Calculations on monoclinic ordered Si0.75Ge0.25C in Cm (Cm order with 33% unlike pairs) with LDA (remark: doubtful: it includes the strain energy of another functional's geometry) yield an energy measured from that of the Cm ordering with an unlike-pair fraction of 42% of -1.035 meV per atom.